Relaxed structures from a DFT study of Fe on Ga's site at the Ga core of the Lomer edge dislocation in GaAs (F-43m)

They can include metastable forms and reference structures, such as a clean host or a free molecule. Learned potentials proposed many of the starting structures, and made any amorphous part.

The defect in the dipole's cell (As280FeGa279, charge +2, net moment 3 μB), relaxed in r2SCAN:
560
Lattice="19.9079 -20.1493 -2.0116 19.9108 20.1493 1.9971 0 0 16.0337" pbc="T T T"
Ga 19.949 -18.004 -0.008
As 22.045 -16.567 -0.012
As 18.072 -16.511 -0.009
Ga 24.434 -12.283 -0.011
Ga 20.441 -12.25 -0.009
Ga 16.545 -12.14 -0.008
Ga 12.631 -11.982 -0.006
As 26.511 -10.882 -0.011
As 18.531 -10.753 -0.008
As 22.453 -10.813 -0.011
As 10.614 -10.677 -0.005
As 14.633 -10.674 -0.008
Ga 8.634 -6.673 -0.002
Ga 12.596 -6.674 -0.002
Ga 16.502 -6.565 -0.008
Ga 20.368 -6.476 -0.011
Ga 24.376 -6.467 -0.011
Ga 28.467 -6.376 -0.012
Ga 32.582 -6.377 -0.012
As 10.615 -5.306 0.019
As 6.735 -5.223 0.007
As 14.495 -5.223 0.004
As 18.348 -5.032 -0.009
As 22.312 -5.024 -0.01
As 26.353 -4.973 -0.011
As 34.696 -4.974 -0.012
As 30.524 -4.854 -0.011
Ga 5.55 -0.819 0.01
Ga 15.678 -0.817 0.005
Ga 1.54 -0.741 0.001
Ga 19.689 -0.741 -0.007
Ga 23.726 -0.698 -0.01
Ga 37.323 -0.698 -0.014
Ga 27.818 -0.621 -0.011
Ga 33.232 -0.621 -0.013
Ga 9.405 -1.21 0.06
Ga 11.827 -1.208 0.063
As 19.549 -19.4 1.997
Ga 18.291 -15.095 1.995
Ga 22.259 -15.142 1.994
As 20.328 -13.673 1.994
As 24.348 -13.741 1.991
As 16.474 -13.516 1.996
Ga 18.533 -9.36 1.996
Ga 22.457 -9.367 1.993
Ga 26.501 -9.391 1.993
Ga 30.524 -9.398 1.992
Ga 10.614 -9.342 2.001
Ga 14.63 -9.328 1.993
As 8.616 -8.014 2.003
As 12.613 -8.015 2.003
As 16.577 -7.928 1.997
As 20.47 -7.898 1.994
As 24.463 -7.927 1.993
As 28.51 -7.873 1.993
Ga 6.829 -3.857 2.011
Ga 14.4 -3.857 2.008
Ga 18.169 -3.624 1.999
Ga 22.134 -3.595 1.996
Ga 26.222 -3.519 1.994
Ga 34.828 -3.519 1.992
Ga 30.525 -3.36 1.993
As 8.785 -2.515 2.022
As 12.444 -2.516 2.024
As 5.11 -2.209 2.008
As 16.119 -2.208 2.002
As 20.052 -2.144 1.996
As 24.059 -2.116 1.994
As 36.989 -2.116 1.99
As 28.223 -2.022 1.993
As 32.826 -2.022 1.991
Ga 8.194 1.914 2.009
Ga 13.036 1.916 2.008
Ga 4.055 2.096 2.003
Ga 17.175 2.097 1.997
Ga 21.19 2.146 1.995
Ga 25.128 2.204 1.995
Ga 35.923 2.205 1.989
Ga 28.792 2.681 1.993
Ga 32.258 2.681 1.992
As 10.615 3.111 2.001
As 6.245 3.462 1.996
As 14.985 3.463 1.996
As 19.093 3.582 1.995
As 23.067 3.638 1.995
As 26.768 3.932 1.993
As 34.281 3.932 1.991
As 30.525 4.278 1.993
Ga 8.601 7.724 2
Ga 12.631 7.724 2
Ga 16.705 7.865 1.998
Ga 20.698 7.899 1.996
Ga 24.594 8.009 1.993
Ga 28.509 8.166 1.993
As 10.616 9.246 2
As 14.629 9.267 1.999
As 18.686 9.335 1.998
As 22.609 9.396 1.995
As 26.506 9.474 1.992
Ga 24.638 13.584 1.993
Ga 16.765 13.681 1.998
Ga 20.772 13.673 1.995
As 18.828 15.125 1.997
As 22.792 15.117 1.997
Ga 10.615 -4.023 2.058
Ga 19.946 -18 4.001
As 22.041 -16.562 3.999
As 18.069 -16.507 4.001
Ga 20.442 -12.25 3.999
Ga 24.435 -12.285 3.997
Ga 16.546 -12.139 4
Ga 12.633 -11.981 4.003
As 26.511 -10.883 3.997
As 18.532 -10.752 4
As 22.455 -10.814 3.997
As 10.614 -10.677 4.007
As 14.635 -10.673 3.999
Ga 8.622 -6.675 4.009
Ga 12.607 -6.675 4.008
Ga 16.507 -6.562 4.003
Ga 20.375 -6.477 4
Ga 24.381 -6.468 3.998
Ga 28.469 -6.376 3.997
Ga 32.58 -6.376 3.996
As 10.614 -5.376 4.029
As 6.72 -5.223 4.008
As 14.508 -5.223 4.005
As 18.361 -5.036 4.001
As 22.321 -5.026 3.999
As 26.357 -4.974 3.998
As 34.691 -4.974 3.996
As 30.524 -4.853 3.997
Ga 9.398 -1.221 4.021
Ga 11.831 -1.22 4.022
Ga 5.542 -0.817 4.012
Ga 15.685 -0.816 4.006
Ga 1.532 -0.74 4.009
Ga 19.698 -0.74 4.001
Ga 23.731 -0.698 3.999
Ga 37.318 -0.698 3.995
Ga 27.82 -0.621 3.998
Ga 33.229 -0.62 3.996
As 7.741 0.533 4.008
As 13.487 0.534 4.007
As 3.67 0.699 4.008
As 17.558 0.699 4.002
As 21.589 0.749 4
As 25.623 0.819 3.999
As 35.427 0.82 3.994
As 29.281 1.345 3.997
As 31.768 1.345 3.997
Ga 10.615 4.644 4.006
Ga 6.407 4.911 4.003
Ga 14.823 4.911 4.002
Ga 18.88 5.007 4
Ga 22.849 5.054 3.999
Ga 26.678 5.304 3.997
Ga 34.373 5.304 3.995
Ga 30.525 5.576 3.997
As 8.581 6.217 4.004
As 12.649 6.216 4.003
As 16.791 6.408 4.001
As 20.811 6.476 4
As 24.665 6.633 3.997
As 28.515 6.836 3.997
As 32.535 6.837 3.996
Ga 14.64 10.758 4.003
Ga 18.683 10.781 4.002
Ga 22.607 10.789 3.999
Ga 26.511 10.821 3.992
As 16.677 12.221 4.002
As 24.563 12.221 3.999
As 12.63 12.276 4.004
As 20.67 12.251 4
Ga 22.971 16.525 4.004
Ga 19.007 16.554 4.003
As 21.088 18.005 4.002
As 19.549 -19.4 6.005
Ga 18.29 -15.092 6.006
Ga 22.258 -15.141 6.005
As 20.328 -13.671 6.005
As 24.347 -13.739 6.004
As 16.472 -13.512 6.007
Ga 18.536 -9.361 6.005
Ga 22.46 -9.369 6.002
Ga 26.502 -9.392 6.002
Ga 30.524 -9.398 6.001
Ga 10.614 -9.332 6.008
Ga 14.634 -9.334 6.007
As 8.602 -8.021 6.009
As 12.626 -8.021 6.007
As 16.581 -7.932 6.006
As 20.474 -7.9 6.003
As 24.465 -7.928 6.002
As 28.511 -7.873 6.001
Ga 10.613 -4.018 6.008
Ga 6.833 -3.858 6.01
Ga 14.395 -3.857 6.007
Ga 18.17 -3.623 6.004
Ga 22.136 -3.596 6.003
Ga 26.223 -3.519 6.002
Ga 34.826 -3.52 6
Ga 30.525 -3.36 6.001
As 8.784 -2.512 6.008
As 12.443 -2.513 6.009
As 5.11 -2.212 6.011
As 16.118 -2.211 6.005
As 20.054 -2.145 6.004
As 24.061 -2.116 6.003
As 36.987 -2.116 5.999
As 28.224 -2.022 6.002
As 32.825 -2.022 6
Ga 8.187 1.923 6.009
Ga 13.041 1.923 6.008
Ga 4.051 2.103 6.011
Ga 17.179 2.103 6.005
Ga 21.193 2.149 6.004
Ga 25.129 2.206 6.004
Ga 35.921 2.207 5.999
Ga 28.792 2.682 6.002
Ga 32.258 2.682 6.001
As 10.614 3.113 6.008
As 6.24 3.469 6.009
As 14.99 3.468 6.008
As 19.097 3.586 6.006
As 23.069 3.641 6.005
As 26.769 3.934 6.002
As 34.281 3.934 6
As 30.525 4.28 6.002
Ga 8.601 7.724 6.008
Ga 12.631 7.724 6.007
Ga 16.704 7.863 6.007
Ga 20.698 7.898 6.004
Ga 24.594 8.01 5.999
Ga 28.507 8.168 6.001
As 10.616 9.246 6.008
As 14.628 9.266 6.007
As 18.685 9.334 6.006
As 22.608 9.397 6.003
As 26.505 9.476 5.998
Ga 24.633 13.587 6.005
Ga 16.76 13.68 6.007
Ga 20.764 13.672 6.006
As 18.819 15.123 6.006
As 22.778 15.112 6.006
Ga 19.948 -18.002 8.01
As 22.044 -16.566 8.01
As 18.072 -16.509 8.01
Ga 24.434 -12.282 8.007
Ga 20.441 -12.248 8.009
Ga 16.545 -12.138 8.014
Ga 12.632 -11.98 8.012
As 26.511 -10.882 8.007
As 18.531 -10.751 8.011
As 22.453 -10.812 8.008
As 10.614 -10.676 8.01
As 14.633 -10.672 8.015
Ga 8.621 -6.676 8.009
Ga 12.606 -6.675 8.007
Ga 16.507 -6.562 8.009
Ga 20.375 -6.477 8.007
Ga 24.381 -6.468 8.006
Ga 28.469 -6.376 8.005
Ga 32.58 -6.376 8.005
As 10.613 -5.376 7.987
As 6.72 -5.224 8.011
As 14.508 -5.223 8.008
As 18.361 -5.036 8.007
As 22.321 -5.026 8.007
As 26.357 -4.974 8.006
As 34.691 -4.974 8.004
As 30.524 -4.853 8.005
Ga 9.397 -1.22 7.995
Ga 11.83 -1.221 7.996
Ga 5.542 -0.816 8.01
Ga 15.685 -0.816 8.005
Ga 1.532 -0.74 8.015
Ga 19.697 -0.74 8.007
Ga 23.731 -0.698 8.007
Ga 37.318 -0.698 8.003
Ga 27.82 -0.621 8.006
Ga 33.229 -0.62 8.004
As 7.741 0.534 8.01
As 13.487 0.533 8.009
As 3.67 0.699 8.015
As 17.558 0.699 8.009
As 21.589 0.749 8.008
As 25.623 0.819 8.008
As 35.427 0.82 8.003
As 29.281 1.345 8.006
As 31.768 1.346 8.005
Ga 10.615 4.644 8.011
Ga 6.407 4.913 8.014
Ga 14.823 4.911 8.013
Ga 18.881 5.008 8.011
Ga 22.85 5.056 8.009
Ga 26.677 5.305 8.007
Ga 34.373 5.305 8.005
Ga 30.525 5.578 8.005
As 8.581 6.217 8.014
As 12.649 6.217 8.013
As 16.791 6.409 8.014
As 20.812 6.477 8.011
As 24.666 6.637 8.007
As 28.514 6.838 8.006
As 32.536 6.838 8.005
Ga 14.638 10.757 8.012
Ga 18.68 10.78 8.011
Ga 22.603 10.789 8.008
Ga 26.505 10.815 8.006
As 16.675 12.22 8.011
As 20.665 12.248 8.01
As 24.558 12.217 8.007
As 12.629 12.276 8.012
Ga 22.969 16.525 8.009
Ga 19.004 16.553 8.01
As 21.086 18.004 8.009
As 19.555 -19.403 10.015
Ga 18.291 -15.094 10.014
Ga 22.259 -15.14 10.012
As 20.328 -13.672 10.013
As 24.348 -13.739 10.011
As 16.474 -13.516 10.016
Ga 18.532 -9.359 10.015
Ga 22.456 -9.366 10.012
Ga 26.5 -9.391 10.011
Ga 30.524 -9.397 10.01
Ga 10.614 -9.342 10.016
Ga 14.628 -9.327 10.021
As 8.614 -8.015 10.014
As 12.611 -8.013 10.014
As 16.575 -7.928 10.015
As 20.469 -7.897 10.013
As 24.462 -7.927 10.011
As 28.51 -7.873 10.01
Ga 10.612 -4.023 9.958
Ga 6.828 -3.857 10.008
Ga 14.399 -3.857 10.005
Ga 18.169 -3.624 10.009
Ga 22.134 -3.595 10.011
Ga 26.222 -3.519 10.01
Ga 34.828 -3.519 10.008
Ga 30.525 -3.36 10.009
As 8.784 -2.515 9.992
As 12.443 -2.516 9.995
As 5.109 -2.209 10.014
As 16.118 -2.209 10.009
As 20.051 -2.145 10.012
As 24.059 -2.116 10.012
As 36.989 -2.116 10.007
As 28.223 -2.023 10.011
As 32.826 -2.022 10.009
Ga 8.193 1.916 10.009
Ga 13.035 1.914 10.008
Ga 4.055 2.098 10.02
Ga 17.175 2.097 10.013
Ga 21.19 2.147 10.013
Ga 25.128 2.205 10.012
Ga 35.923 2.206 10.007
Ga 28.791 2.682 10.01
Ga 32.258 2.682 10.009
As 10.614 3.111 10.016
As 6.244 3.464 10.021
As 14.985 3.462 10.021
As 19.093 3.583 10.016
As 23.067 3.639 10.013
As 26.768 3.933 10.011
As 34.281 3.933 10.009
As 30.525 4.279 10.009
Ga 8.601 7.725 10.017
Ga 12.631 7.725 10.016
Ga 16.705 7.866 10.017
Ga 20.698 7.9 10.015
Ga 24.593 8.01 10.014
Ga 28.507 8.169 10.011
As 10.616 9.247 10.017
As 14.628 9.267 10.016
As 18.685 9.335 10.016
As 22.608 9.398 10.014
As 26.505 9.476 10.014
Ga 24.632 13.586 10.01
Ga 16.76 13.68 10.015
Ga 20.764 13.672 10.014
As 18.819 15.123 10.014
As 22.778 15.112 10.012
Ga 19.949 -18.002 12.018
As 22.044 -16.564 12.016
As 18.072 -16.51 12.017
Ga 24.434 -12.283 12.015
Ga 20.441 -12.25 12.017
Ga 16.545 -12.139 12.02
Ga 12.631 -11.982 12.02
As 26.511 -10.882 12.014
As 18.53 -10.752 12.018
As 22.453 -10.813 12.015
As 10.614 -10.677 12.021
As 14.633 -10.674 12.021
Ga 8.631 -6.675 12.018
Ga 12.593 -6.672 12.019
Ga 16.501 -6.564 12.02
Ga 20.367 -6.475 12.018
Ga 24.376 -6.467 12.016
Ga 28.467 -6.376 12.015
Ga 32.582 -6.376 12.014
As 10.61 -5.305 11.998
As 6.733 -5.223 12.012
As 14.493 -5.222 12.009
As 18.347 -5.031 12.017
As 22.312 -5.024 12.017
As 26.353 -4.973 12.014
As 34.695 -4.974 12.013
As 30.524 -4.854 12.013
Ga 9.402 -1.208 11.954
Ga 11.824 -1.21 11.957
Ga 5.55 -0.818 12.012
Ga 15.678 -0.818 12.006
Ga 1.54 -0.741 12.023
Ga 19.689 -0.741 12.015
Ga 23.726 -0.698 12.015
Ga 37.323 -0.698 12.011
Ga 27.818 -0.621 12.015
Ga 33.232 -0.621 12.013
As 7.733 0.531 12.025
As 13.494 0.529 12.025
As 3.675 0.694 12.028
As 17.553 0.694 12.022
As 21.583 0.746 12.018
As 25.62 0.817 12.017
As 35.43 0.818 12.012
As 29.281 1.344 12.014
As 31.768 1.344 12.013
Ga 10.615 4.644 12.019
Ga 6.407 4.914 12.022
Ga 14.823 4.913 12.02
Ga 18.88 5.009 12.018
Ga 22.848 5.054 12.018
Ga 26.677 5.304 12.015
Ga 34.372 5.304 12.013
Ga 30.525 5.576 12.014
As 8.582 6.217 12.021
As 12.649 6.217 12.021
As 16.79 6.41 12.021
As 20.811 6.476 12.019
As 24.665 6.633 12.017
As 28.515 6.837 12.014
As 32.535 6.837 12.013
Ga 14.639 10.758 12.021
Ga 18.683 10.782 12.021
Ga 22.606 10.79 12.018
Ga 26.51 10.82 12.021
As 16.677 12.221 12.02
As 24.563 12.221 12.017
As 12.63 12.276 12.021
As 20.669 12.251 12.019
Ga 22.97 16.524 12.015
Ga 19.006 16.554 12.018
As 21.088 18.005 12.017
As 19.555 -19.404 14.02
Ga 18.291 -15.094 14.021
Ga 22.259 -15.14 14.02
As 20.328 -13.672 14.02
As 24.348 -13.739 14.018
As 16.474 -13.517 14.023
Ga 18.533 -9.362 14.022
Ga 22.457 -9.368 14.019
Ga 26.5 -9.391 14.019
Ga 30.524 -9.398 14.018
Ga 10.614 -9.34 14.025
Ga 14.625 -9.328 14.023
As 8.616 -8.008 14.026
As 12.611 -8.007 14.024
As 16.575 -7.93 14.023
As 20.469 -7.899 14.02
As 24.462 -7.928 14.019
As 28.51 -7.873 14.018
Fe 10.616 -4.148 14.026
Ga 6.939 -3.901 14.027
Ga 14.29 -3.9 14.024
Ga 18.102 -3.629 14.021
Ga 22.105 -3.595 14.02
Ga 26.211 -3.52 14.019
Ga 34.838 -3.52 14.017
Ga 30.525 -3.364 14.018
As 8.953 -2.528 14.023
As 12.277 -2.527 14.028
As 5.223 -2.215 14.028
As 16.006 -2.213 14.022
As 19.999 -2.148 14.021
As 24.038 -2.118 14.02
As 37.01 -2.118 14.016
As 28.217 -2.024 14.019
As 32.832 -2.024 14.017
Ga 8.193 1.919 14.026
Ga 13.036 1.919 14.024
Ga 4.055 2.102 14.028
Ga 17.175 2.101 14.022
Ga 21.19 2.147 14.021
Ga 25.127 2.205 14.02
Ga 35.923 2.206 14.015
Ga 28.792 2.681 14.018
Ga 32.258 2.681 14.017
As 10.615 3.111 14.025
As 6.244 3.466 14.026
As 14.985 3.465 14.024
As 19.094 3.585 14.022
As 23.067 3.639 14.021
As 26.768 3.932 14.018
As 34.281 3.933 14.017
As 30.525 4.278 14.018
Ga 8.601 7.725 14.026
Ga 12.63 7.724 14.025
Ga 16.705 7.865 14.024
Ga 20.698 7.899 14.022
Ga 24.594 8.009 14.021
Ga 28.508 8.166 14.019
As 10.616 9.247 14.025
As 14.628 9.267 14.024
As 18.686 9.335 14.024
As 22.609 9.397 14.021
As 26.506 9.474 14.021
Ga 24.637 13.584 14.022
Ga 16.764 13.681 14.025
Ga 20.771 13.673 14.025
As 18.827 15.125 14.023
As 22.791 15.117 14.022
As 7.734 0.528 16.025
As 13.495 0.531 16.025
As 3.676 0.693 16.028
As 17.553 0.694 16.022
As 21.583 0.745 16.023
As 25.621 0.817 16.024
As 35.429 0.818 16.018
As 29.281 1.344 16.022
As 31.768 1.344 16.021
Ga 10.615 4.644 16.031
Ga 6.407 4.913 16.03
Ga 14.823 4.913 16.028
Ga 18.88 5.008 16.027
Ga 22.848 5.054 16.025
Ga 26.677 5.303 16.023
Ga 34.372 5.303 16.021
Ga 30.525 5.575 16.022
As 8.582 6.217 16.03
As 12.649 6.217 16.029
As 16.79 6.41 16.028
As 20.811 6.476 16.026
As 24.665 6.632 16.024
As 28.515 6.835 16.023
As 32.535 6.836 16.021
Ga 14.64 10.758 16.028
Ga 18.683 10.78 16.028
Ga 22.606 10.787 16.025
Ga 26.513 10.82 16.024
As 16.678 12.221 16.028
As 20.67 12.249 16.027
As 24.564 12.219 16.025
As 12.63 12.276 16.029
Ga 23.037 16.519 16.026
Ga 19.036 16.554 16.027
As 21.141 18 16.026
